Formula & Functional & Remark & Static dielectric constant \\
\hline
61.3In₂O₃-38.7SnO₂ glass (mol%) & r²SCAN & a learned potential made the glass & 16.0 \\
amorphous B36Ca36Al28 oxide & r²SCAN & a learned potential made the glass & 8.36 \\